Computed values

Formula & Space group & System & Functional & Remark & Result \\
\hline
(110) Ta2Se3 surface & P21/m, monoclinic & t_film = 5.9 Å & DFT (PBEsol) & - & average DOS within approximately ±0.2 eV of the Fermi level 0.230 states/eV per atom \\
Sr2Pd4In3Ga & P-4m2, tetragonal & - & r2SCAN meta-GGA & - & lattice parameter a 4.739 Å; c-axis length 10.12 Å \\
MnAgIn2Te4 & I-42m, tetragonal & Re replacing Mn, sublattice concentration 1/4 & optPBE-vdW & - & average DOS within approximately ±0.4 eV of the Fermi level 0.371 states/eV per atom; spin polarisation near the Fermi level -26.31 %; total magnetization of the cell 14.02 Bohr magnetons; maximum local spin moment 4.121 Bohr magnetons \\
MoCr2 & Fd-3m, cubic & - & r2SCAN meta-GGA & - & lattice parameter a 6.757 Å \\
In4HgTe3 & P2/c, monoclinic & - & HSE06 hybrid DFT & - & average DOS within approximately ±0.4 eV of the Fermi level 0.323 states/eV per atom \\
ZrTi3Sb2P2 & P3m1, trigonal & neutral Ti vacancy (site 2 of 3), supercell of 32 atoms & r2SCAN meta-GGA & - & avg. 1NN radial relaxation around the defect (+ outward, − inward) -0.023 Å; largest displacement of a host atom 0.051 Å \\
Ti2ZnN MAX phase & - & - & DFT (PBEsol) & - & average DOS within approximately ±0.4 eV of the Fermi level 0.541 states/eV per atom \\
ZrPtPd2 & P4/mmm, tetragonal & - & DFT (PBEsol) & - & V/N 15.7 Å³/atom \\
Ca4BiTe2Br & Cccm, orthorhombic & - & sX-LDA & - & strong-absorption onset (α = 10 μm⁻¹) 2.251 eV; reflectance R at λ = 589 nm 26.57 %; refractive index at 589 nm 3.094; extinction coefficient at 589 nm 0.305; refractive index at 193 nm 1.536; extinction coefficient at 193 nm 1.834 \\
EuMg2H6 & P4/mmm & Co substituting for Mg, 1 in 8 & DFT (PBEsol) & - & lattice parameter a 3.625 Å; c-axis length 7.850 Å; mean distance between the dopant and its 5 nearest neighbours 1.644 Å; ΔV_atom/V_atom -3.972 % \\
(311) NbRh3 surface & Pm-3m, cubic & t_film = 5.8 Å & r2SCAN+rVV10 & - & work function Φ 4.31 eV \\
ilmenite-type nickel titanate & - & P replacing Ti, sublattice concentration 1/8 & r2SCAN meta-GGA & not the ground state & ΔE_sub 5.40 eV \\
YScNb2O8 & P2 & - & DFT (PBEsol) & - & average electron effective mass 2.06 m0 \\
Sr2RhAuC & P4/mmm, tetragonal & - & HSE06 hybrid DFT & - & bulk modulus 66 GPa \\
calcium metasilicate-walstromite & - & Sc replacing Ca (site 1 of 3), sublattice concentration 1/6 & r2SCAN-L & - & total magnetization of the cell 0.944 Bohr magnetons; maximum local spin moment 0.712 Bohr magnetons \\
Li3H3N2 & Pm, monoclinic & - & r2SCAN meta-GGA & - & lattice parameter a 3.673 Å; b-axis length 3.392 Å; c-axis length 5.137 Å \\
LuAg4 & C2/m & - & r2SCAN meta-GGA & - & average DOS within approximately ±0.4 eV of the Fermi level 0.288 states/eV per atom \\
AuCoO2 & P63/mmc, hexagonal & Zn replacing Co, sublattice concentration 1/8 & HSE06 hybrid DFT & - & calculated HOMO-LUMO energy gap ΔEHL 0.000 eV \\
(010) Pt4Pd3 surface & Immm, orthorhombic & t_film = 5.9 Å & HSE06 hybrid DFT & - & average DOS within approximately ±0.2 eV of the Fermi level 1.187 states/eV per atom \\
(11-20) PdNiF6 surface & R-3, rhombohedral & t_film = 4.9 Å & DFT (PBEsol) & - & net magnetic moment μ 0.25 Bohr magnetons per atom \\
V6MoFe & P4/mmm, tetragonal & neutral vanadium vacancy (site 1 of 3), 32-atom supercell, elemental reference states & MACE-MPA-0 (machine-learned potential) & - & formation energy 2.06 eV \\
(101) Sc2RuZn2 surface & I4/mmm, tetragonal & t_film = 6.3 Å & r2SCAN+SOC & - & average DOS within approximately ±0.2 eV of the Fermi level 0.701 states/eV per atom \\
TiAl6 & C2/m, monoclinic & neutral Al vacancy (next to 12 Al), 56-atom cell, Ti-rich growth conditions & HSE06 hybrid DFT & doubtful: it includes the strain energy of another functional's geometry & formation energy 0.62 eV \\
Fe2CoAl4 & I4/mmm, tetragonal & neutral Al self-interstitial, supercell of 28 atoms & r2SCAN meta-GGA & - & largest displacement of a host atom 0.238 Å \\
ordered Ge0.5Si5.5C & Cm, monoclinic & N replacing C (site 1 of 2), sublattice concentration 1/6 & r2SCAN+SOC & - & average DOS within approximately ±0.4 eV of the Fermi level 0.069 states/eV per atom \\
Zr2AuC & Cmcm, orthorhombic & - & HSE06 hybrid DFT & - & average DOS within approximately ±0.2 eV of the Fermi level 0.434 states/eV per atom \\
(100) SrBe2PAs surface & I4mm, tetragonal & t_film = 3.7 Å & r2SCAN meta-GGA & - & mean nearest-neighbour (NN) spacing 2.299 Å; shortest interatomic distance 2.122 Å \\
Nb2WMoSe8 & P3m1, trigonal & neutral Se vacancy (site 7 of 8), 36-atom supercell, elemental reference states & rVV10 & - & formation energy 2.33 eV \\
Hf5Al11 & P4mm, tetragonal & neutral H at an interstitial site, supercell of 32 atoms & r2SCAN+D3(BJ) & - & average DOS within approximately ±0.4 eV of the Fermi level 0.319 states/eV per atom \\
(0001) MgGa2 surface & P63/mmc, hexagonal & t_film = 13.6 Å & PET-OMAD-S (machine-learned potential) & - & surface energy per unit area 1.33 J/m^2 \\
CrTeBr & P-1, triclinic & - & HISS & - & reciprocal of the direction-averaged inverse hole effective mass 0.521 m0; maximum local spin moment 3.537 Bohr magnetons \\
Ca2Cu8SbAs3 & Amm2, orthorhombic & - & DFT (PBEsol) & - & V/N 15.9 Å³/atom \\